iron trialuminide (space group Cmcm, orthorhombic) by DFT (r2SCAN) → C<sub>11</sub> 149 GPa, C<sub>12</sub> 76.1 GPa, C<sub>13</sub> 65.1 GPa, C<sub>22</sub> 266 GPa, C<sub>23</sub> 59.8 GPa, C<sub>33</sub> 214 GPa
Dy<sub>3</sub>Cu<sub>4</sub>Si<sub>4</sub> (space group Immm, orthorhombic) by DFT (r2SCAN) → C<sub>11</sub> 227 GPa, C<sub>12</sub> 75.8 GPa, C<sub>13</sub> 57.6 GPa, C<sub>22</sub> 211 GPa, C<sub>23</sub> 53.2 GPa, C<sub>33</sub> 237 GPa
YBiNi<sub>2</sub>O<sub>6</sub> (space group R3, rhombohedral) by r2SCAN+U → C<sub>11</sub> 259 GPa, C<sub>12</sub> 133 GPa, C<sub>13</sub> 101 GPa, C<sub>33</sub> 186 GPa, C<sub>44</sub> 76.6 GPa, C<sub>14</sub> -5.2 GPa
Ba2BiAs (space group Cmcm) by r2SCAN+rVV10 → C<sub>44</sub> 14.5 GPa, C<sub>55</sub> 15.2 GPa, C<sub>66</sub> 9.7 GPa
Sr<sub>3</sub>Bi<sub>2</sub>V<sub>3</sub>O<sub>14</sub> (space group P-1, triclinic) by DFT (r2SCAN) → C<sub>44</sub> 19.7 GPa, C<sub>55</sub> 34.5 GPa, C<sub>66</sub> 27.4 GPa, C<sub>14</sub> -0.6 GPa, C<sub>15</sub> 1.3 GPa, C<sub>16</sub> 1.9 GPa
Sc<sub>3</sub>GeTe<sub>2</sub> (space group C2/c, monoclinic) by DFT (r2SCAN) → C<sub>11</sub> 120 GPa, C<sub>12</sub> 36.1 GPa, C<sub>13</sub> 46.7 GPa, C<sub>22</sub> 132 GPa, C<sub>23</sub> 47.5 GPa, C<sub>33</sub> 117 GPa
Ti5Nb2Mo5 (space group C2/m) by DFT (r2SCAN) → C<sub>46</sub> 12.3 GPa
Ag<sub>3</sub>Ni<sub>3</sub>TeO<sub>8</sub> (space group C2/m, monoclinic) by r2SCAN+U → C<sub>11</sub> 201 GPa, C<sub>12</sub> 68.8 GPa, C<sub>13</sub> 51.3 GPa, C<sub>22</sub> 201 GPa, C<sub>23</sub> 69.5 GPa, C<sub>33</sub> 279 GPa
Sc<sub>5</sub>Ge<sub>2</sub>Te<sub>2</sub> (space group Cmce, orthorhombic) by DFT (r2SCAN) → C<sub>44</sub> 38.5 GPa, C<sub>55</sub> 46.1 GPa, C<sub>66</sub> 35.7 GPa
americium (space group P6<sub>3</sub>/mmc, hexagonal) by DFT (r2SCAN) → C<sub>11</sub> 43.4 GPa, C<sub>12</sub> 20.3 GPa, C<sub>13</sub> 7.0 GPa, C<sub>33</sub> 49.0 GPa, C<sub>44</sub> 12.6 GPa
La<sub>3</sub>NiRh<sub>2</sub>InSn<sub>2</sub> (space group Amm2, orthorhombic) by DFT (r2SCAN) → C<sub>44</sub> 30.3 GPa, C<sub>55</sub> 45.0 GPa, C<sub>66</sub> 42.1 GPa
Ag<sub>6</sub>Mo<sub>10</sub>O<sub>33</sub> (space group P-1, triclinic) by DFT (r2SCAN) → C<sub>44</sub> 9.1 GPa, C<sub>55</sub> 17.2 GPa, C<sub>66</sub> 15.2 GPa, C<sub>14</sub> 1.4 GPa, C<sub>15</sub> 4.2 GPa, C<sub>16</sub> 4.1 GPa
trigonal lithium sodium sulfate by DFT (r2SCAN) → C<sub>11</sub> 67.9 GPa, C<sub>12</sub> 24.9 GPa, C<sub>13</sub> 30.2 GPa, C<sub>33</sub> 104 GPa, C<sub>44</sub> 28.1 GPa, C<sub>15</sub> -1.8 GPa
cesium fluorosulfate (space group P2<sub>1</sub>/c, monoclinic) by DFT (r2SCAN) → C<sub>11</sub> 35.3 GPa, C<sub>12</sub> 13.0 GPa, C<sub>13</sub> 12.1 GPa, C<sub>22</sub> 32.9 GPa, C<sub>23</sub> 8.4 GPa, C<sub>33</sub> 26.3 GPa
nickel monoaluminide (space group C2/m, monoclinic) by DFT (r2SCAN) → C<sub>46</sub> 0.8 GPa
C<sub>2</sub>H<sub>10</sub>Li<sub>2</sub>N<sub>2</sub>O<sub>8</sub>S<sub>2</sub> (space group C2/c, monoclinic) by r2SCAN+rVV10 → C<sub>44</sub> 22.4 GPa, C<sub>55</sub> 20.3 GPa, C<sub>66</sub> 17.4 GPa, C<sub>15</sub> 1.9 GPa, C<sub>25</sub> -0.4 GPa, C<sub>35</sub> 2.6 GPa